When CaTaIr2Al (I-4m2) is calculated with DFT-HSE06, the lowest optical phonon at the zone centre (negative if imaginary) is 126.8 cm⁻¹.
When MgYZn2Ga (I-4m2) is calculated with DFT-PBEsol, the lowest optical phonon at the zone centre (negative if imaginary) is 98.90 cm⁻¹.